{"formula": "a-HfO2 surface, F surface density 6.7 nm⁻²", "case": "reaction Hf* + 4 F* + HBr(g) → Hf vacancy + HfF3Br(g) + HF(g) at a top Hf atom (originally bonded to 5 F and 1 O), surface area of 1.19 nm² per cell", "xc": "RPBE//r2SCAN+rVV10", "remark": "r2SCAN+rVV10 missed its lab check on which materials etch; one patch of a glass that a learned potential made; the surface is metastable, as it has a lower form", "ΔE_overall per atom removed [eV]": 1.73}
{"formula": "β-ZrF4(100) plus one ZrF4 formula unit", "case": "reaction Zr* + 4 F* + CH4(g) → ZrF3(CH3)(g) + HF(g) at the added Zr atom (originally bonded to 6 F), surface area of 1.54 nm² per cell", "xc": "r2SCAN+rVV10", "remark": "this method missed its lab check on which materials etch", "ΔE_overall per atom removed [eV]": 4.42}
{"formula": "bulk solid LaCl3", "sg": "P63/m", "case": "etch reaction LaCl3(s) + 2 CO(g) → LaCl3(CO)2(g)", "xc": "RPBE//r2SCAN+rVV10", "remark": "only r2SCAN+rVV10 has a lab check's verdict", "ΔE_overall per atom removed [eV]": 0.92}
{"formula": "fluorinated α-Al2O3(0001), with 10.2 F per nm²", "case": "reaction Al* + 3 F* + H2(g) → Al vacancy + AlHF2(g) + HF(g) at a top Al atom (originally bonded to 3 F and 3 O), in a rebuilt form of the surface, 1.37 nm² cell", "xc": "HSE06-D3(BJ)//r2SCAN+rVV10", "remark": "r2SCAN+rVV10 missed its lab check on which materials etch; the starting site has a lower form; the surface has many rebuilt forms, and lower ones may exist", "ΔE_overall per atom removed [eV]": 5.98}
{"formula": "uncovered (110) surface of TiO2 in the rutile structure", "case": "reaction Ti* + 4 CH3COOH(g) → Ti vacancy holding 4 H + Ti(CH3COO)4(g) at a top Ti atom (originally bonded to 5 O), surface area of 1.15 nm² per cell", "xc": "ωB97M-V//r2SCAN+rVV10", "remark": "r2SCAN+rVV10 missed its lab check on which materials etch; sensitive to the slab's thickness", "ΔE_overall per atom removed [eV]": -1.32}
{"formula": "HfF4(100)", "case": "reaction Hf* + 4 F* + 2 Zn(C2H5)2(g) → Hf vacancy + HfF2(C2H5)2(g) + 2 ZnF(C2H5)(g) at a top Hf atom (originally bonded to 6 F), 1.52 nm² cell", "xc": "RPBE//r2SCAN+rVV10", "remark": "r2SCAN+rVV10 missed its lab check on which materials etch", "ΔE_overall per atom removed [eV]": 3.07}
{"formula": "YF3(010)", "case": "reaction Y* + 3 F* + SiI4(g) → Y vacancy + YF2I(g) + SiFI3(g) at a top Y atom (originally bonded to 8 F), 1.66 nm² cell", "xc": "RPBE//r2SCAN+rVV10", "remark": "r2SCAN+rVV10 missed its lab check on which materials etch", "ΔE_overall per atom removed [eV]": 3.11}
{"formula": "fluorinated wurtzite ZnO(10-10) with 11.9 F/nm²", "case": "reaction Zn* + 2 F* + Hacnac(g) → Zn vacancy + ZnF(acnac)(g) + HF(g) (acnac = 4-iminopent-2-en-2-olate) at a top Zn atom (originally bonded to 4 F and 1 O), surface area of 1.34 nm² per cell", "xc": "RPBE//r2SCAN+rVV10", "remark": "r2SCAN+rVV10 missed its lab check on which materials etch; the surface is metastable, as it has a lower form", "ΔE_overall per atom removed [eV]": 1.09}
{"formula": "surface-fluorinated β-Ga2O3(010), 11.6 F nm⁻²", "case": "reaction Ga* + 3 F* + 2 C2H6(g) → Ga vacancy + GaF(C2H5)2(g) + 2 HF(g) at a top Ga atom (originally bonded to 3 F and 2 O), surface area of 1.37 nm² per cell", "xc": "r2SCAN+rVV10", "remark": "this method missed its lab check on which materials etch; the surface is metastable, as it has a lower form", "ΔE_overall per atom removed [eV]": 6.72}
{"formula": "amorphous AlF3 (a-AlF3)", "case": "reaction Al* + 3 F* + 2 H2(g) → Al vacancy + AlH2F(g) + 2 HF(g) at a top Al atom (originally bonded to 5 F), surface area of 1.39 nm² per cell", "xc": "rev-vdW-DF2//r2SCAN+rVV10", "remark": "r2SCAN+rVV10 missed its lab check on which materials etch; one site of one small amorphous model", "ΔE_overall per atom removed [eV]": 6.97}
{"formula": "sixfold-coordinated site on GaF3(01-12)", "case": "reaction Ga* + 3 F* + Hhfac(g) → Ga vacancy + GaF2(hfac)(g) + HF(g) at a top Ga atom (originally bonded to 6 F), surface area of 2.01 nm² per cell", "xc": "ωB97M-V//r2SCAN+rVV10", "remark": "r2SCAN+rVV10 missed its lab check on which materials etch", "ΔE_overall per atom removed [eV]": 3.55}
{"formula": "(01-12) surface of InF3", "case": "reaction In* + 3 F* + pyridine(g) → In vacancy + InF3(py)(g) (py = pyridine) at a top In atom (originally bonded to 6 F), surface area of 1.17 nm² per cell", "xc": "RPBE//r2SCAN+rVV10", "remark": "not checked against measurements", "ΔE_overall per atom removed [eV]": 2.13}
{"formula": "(001) surface of SnF4", "case": "reaction Sn* + 4 F* + 4 Hacac(g) → Sn vacancy + Sn(acac)4(g) + 4 HF(g) at a top Sn atom (originally bonded to 6 F), surface area of 1.65 nm² per cell", "xc": "rev-vdW-DF2//r2SCAN+rVV10", "remark": "r2SCAN+rVV10 missed its lab check on which materials etch", "ΔE_overall per atom removed [eV]": 3.87}
{"formula": "fluorinated (-111)-oriented slab of monoclinic ZrO2 with 18.0 × 10¹⁴ fluorine atoms per cm²", "case": "reaction Zr* + 4 F* + 2 CH3OH(g) → Zr vacancy + ZrF2(OCH3)2(g) + 2 HF(g) at a top Zr atom (originally bonded to already come out onto the surface, 6.4 Å from its site, and has 6 F), on a reconstructed surface, cell area 1.33 nm²", "xc": "HSE06-D3(BJ)//r2SCAN+rVV10", "remark": "r2SCAN+rVV10 missed its lab check on which materials etch; the surface has many rebuilt forms, and lower ones may exist; the surface is metastable, as it has a lower form", "ΔE_overall per atom removed [eV]": 3.19}
{"formula": "bulk solid ScF3", "sg": "Pm-3m", "case": "etch reaction ScF3(s) + 3 HCOOH(g) → Sc(HCOO)3(g) + 3 HF(g)", "xc": "HSE06-D3(BJ)//r2SCAN+rVV10", "remark": "only r2SCAN+rVV10 has a lab check's verdict", "ΔE_overall per atom removed [eV]": 3.33}
{"formula": "bulk solid LaF3", "sg": "P-3c1", "case": "etch reaction LaF3(s) + 2 H2(g) → LaH2F(g) + 2 HF(g)", "xc": "rev-vdW-DF2//r2SCAN+rVV10", "remark": "only r2SCAN+rVV10 has a lab check's verdict", "ΔE_overall per atom removed [eV]": 8.97}
{"formula": "(10-14) surface of MgCl2", "case": "reaction Mg* + 2 Cl* + CO(g) → Mg vacancy + MgCl2(CO)(g) at a top Mg atom (originally bonded to 5 Cl), surface area of 1.56 nm² per cell", "xc": "ωB97M-V//r2SCAN+rVV10", "remark": "not checked against measurements", "ΔE_overall per atom removed [eV]": 3.00}
{"formula": "bare bixbyite In2O3(111)", "case": "reaction In* + 3 Hdmae(g) → In vacancy holding 3 H + In(dmae)3(g) (dmae = 2-dimethylaminoethoxide) at a top In atom (originally bonded to 5 O), 1.78 nm² cell", "xc": "rev-vdW-DF2//r2SCAN+rVV10", "remark": "r2SCAN+rVV10 missed its lab check on which materials etch; the last uptake includes an O atom's return to its site", "ΔE_overall per atom removed [eV]": -0.23}
{"formula": "Co(0001) with an adatom", "case": "reaction Co* + 2 CO(g) → Co(CO)2(g) at the added Co atom (originally bonded to 3 Co), surface area of 1.31 nm² per cell", "xc": "rev-vdW-DF2//r2SCAN+rVV10", "remark": "not checked against measurements", "ΔE_overall per atom removed [eV]": -0.09}
{"formula": "(100) surface of HfF4", "case": "reaction Hf* + 4 F* + CH3COOH(g) → Hf vacancy + HfF3(CH3COO)(g) + HF(g) at a top Hf atom (originally bonded to 6 F), surface area of 1.52 nm² per cell", "xc": "r2SCAN+rVV10", "remark": "this method missed its lab check on which materials etch", "ΔE_overall per atom removed [eV]": 3.70}
{"formula": "(100) surface of LiF", "case": "reaction Li* + F* + Hacac(g) → Li vacancy + Li(acac)(g) + HF(g) at a top Li atom (originally bonded to 5 F), surface area of 1.18 nm² per cell", "xc": "rev-vdW-DF2//r2SCAN+rVV10", "remark": "r2SCAN+rVV10 missed its lab check on which materials etch", "ΔE_overall per atom removed [eV]": 3.17}
{"formula": "bulk solid NiCl2", "sg": "R-3m", "case": "etch reaction NiCl2(s) + CO(g) → NiCl2(CO)(g)", "xc": "ωB97M-V//r2SCAN+rVV10", "remark": "only r2SCAN+rVV10 has a lab check's verdict; another spin state is close in energy", "ΔE_overall per atom removed [eV]": 2.22}
{"formula": "amorphous AlOF (a-AlOF)", "case": "reaction Al* + 3 F* + 2 HBr(g) → Al vacancy + AlFBr2(g) + 2 HF(g) at a top Al atom (originally bonded to 4 F and 2 O), on a reconstructed surface, cell area 1.39 nm²", "xc": "HSE06-D3(BJ)//r2SCAN+rVV10", "remark": "r2SCAN+rVV10 missed its lab check on which materials etch; one site of one small amorphous model", "ΔE_overall per atom removed [eV]": 5.55}
{"formula": "bulk solid CaF2", "sg": "Fm-3m", "case": "etch reaction CaF2(s) + HCl(g) → CaFCl(g) + HF(g)", "xc": "ωB97M-V//r2SCAN+rVV10", "remark": "only r2SCAN+rVV10 has a lab check's verdict", "ΔE_overall per atom removed [eV]": 4.30}